According to PBEsol, Na₂LiSb (#216) has a birefringence (ne − no) of 0.000.
At the PBEsol level, ZrGeO4 (I41/amd) shows a birefringence (ne − no) of 0.108.
According to r2SCAN, Li₂TlI₃ (#115) (remark: doubtful: two programs disagree under PBEsol) has a birefringence (ne − no) of -0.068.
At the r2SCAN level, Na₃ReO₄ (#121) (remark: doubtful: two programs disagree under PBEsol) shows a birefringence (ne − no) of -0.094.
According to PBEsol, RbMgAgTe₂ (#119) (ε_[001] = -0.5%, uniaxial) (remark: doubtful: two programs disagree under PBEsol) has a birefringence (ne − no) of -0.117.
At the HLE16 level, Ba₂AgAs (#225) shows a birefringence (ne − no) of 0.000.
At the HLE16 level, cobalt phosphoselenide (#198) shows a birefringence (ne − no) of 0.000.
At the LDA level, CsRbNaIrCl6 (F-43m) shows a birefringence (ne − no) of 0.000.
According to r2SCAN, HgSnF₆ (#148) (remark: doubtful: two programs disagree under PBEsol) has a birefringence (ne − no) of 0.035.
According to PBEsol, ZnGaPS (#160) has a birefringence (ne − no) of -0.060.
At the PBEsol level, MgTlSbCl6 (P312) (remark: doubtful: two programs disagree under PBEsol) shows a birefringence (ne − no) of -0.064.
According to LDA, vacancy-ordered double perovskite cesium hexabromostannate (#225) has a birefringence (ne − no) of 0.000.
According to r2SCAN, Li₂Na₂SeTe (#99) (remark: doubtful: two programs disagree under PBEsol) has a birefringence (ne − no) of -0.094.
According to PBEsol, LuAlWO6 (P312) has a birefringence (ne − no) of -0.096.
According to PBEsol, LiYOS (#129) has a birefringence (ne − no) of -0.109.
According to PBEsol, ZrTiGe2O8 (I-4) (remark: doubtful: two programs disagree under PBEsol) has a birefringence (ne − no) of -0.099.